Computed values

Formula; System; Method; Remark; Result
H-covered AlN(0001)-2×2 with N adatoms; reaction CH3(g) + H* → CH4(g) (abstraction by a radical) at a surface N adatom, 1.00 nm² cell; transition-state theory on RPBE//r²SCAN+rVV10; "r2SCAN+rVV10 missed its lab check on barriers; a higher saddle may lie on the way; the barrier may be largely the molecule's release from another site"; "log rate (base 10, s⁻¹ per free site) with the gas at 1 Torr as the initial state, at 1100 °C 2.2; log rate (base 10, s⁻¹ per free site) with the gas at 1 Torr as the initial state, at 1350 °C 2.6; log rate (base 10, s⁻¹ per free site) with the gas at 1 Torr as the initial state, at 1600 °C 2.9"
a free-standing (0001) film of 7 cation layers cut from wurtzite (P63mc) ZnO; 2×2 cell, with 2 × (OH⁻ added on the positive face and H⁺ added on the negative face), doped with 1 Mg for Zn per 36 Å² cell, dopants in the outermost cation layer at the polarization's positive face; PBEsol on r²SCAN+rVV10 geometries; not checked against measurements; solution energy (taking up rock-salt MgO and giving off wurtzite ZnO) -0.088 eV per Mg
interstitial H in amorphous Al-Sn-Zn oxide (Al:Sn:Zn = 1:2:4); charge +1, as a hydroxyl whose O is bonded to Zn at 1.98 Å, Sn at 2.09 Å, Zn at 2.34 Å, with the next O 1.57 Å from H; r²SCAN; "a learned potential made the glass; this method's wavenumbers just missed their lab check"; "harmonic ν(O-H) 2870 cm^-1; O–H bond length 1.008 Å; net Bader charge of H 0.64 e"
bilayer of GaSe-type GaInS2 (S-Ga-In-S from the bottom) on GaSe-type GaInS2 (S-In-Ga-S from the bottom) midway between AbbA BaaB and AbbA CbbC stacking; anion positions in capital letters, lowest atomic plane first; LDA; not checked against measurements; "E_rel vs. AbbA BaaB stacking 15.86 meV per unit cell; perpendicular distance between facing atomic planes of neighbouring layers 3.081 Å"
CdI2-type HfS2; Se_S defect; r²SCAN+rVV10; -; net atomic charge of Se from Bader analysis, defect charge state 0 -1.01 e
clean Ru(0001) surface; "C atom (bonded to H, 2 C and Ru, and to Ru of the surface; one of 2 alike) of intact adsorbed Ru(EtCp)2, surface concentration Γ = 0.99 nm⁻²"; RPBE ΔSCF on r²SCAN+rVV10 geometries; "not checked against measurements; at best metastable, as a reacted form is lower"; core-level C 1s binding-energy shift (relative to C bonded to H, 2 C and Ru in gaseous Ru(EtCp)2, a mean over 2 such atoms, after adding the adsorbate-free surface's work function) 0.02 eV
α-cristobalite SiO2(101) with 4.9 single silanols per nm²; band of the O-H stretch of hydrogen-bonded OH bonded to Hf (one mode per cell) at the reacting site before the step O-Hf(C5H5)(OH)2* + H2O → O-Hf(OH)3* + CpH (earlier: HfCp(NMe2)3 binds at O-H and loses NMe2 as HNMe2, then H2O replaces the grafted group's NMe2 with OH, releasing HNMe2 (twice)), 1.6 nm² cell; rev-vdW-DF2; not checked against measurements; I_IR per cell (E ⊥ surface) 73 km/mol
α-Ga2O3 (R-3c) doped with Sb on 6.25% of the Ga sites (2.6×10²¹ cm⁻³); neutral dopants in a periodic supercell, undoped r2SCAN lattice parameters, without SOC; r²SCAN; "not checked against measurements; one dopant per cell can't show mixed charge states"; number of mobile carriers per dopant in the bands of the host 0.00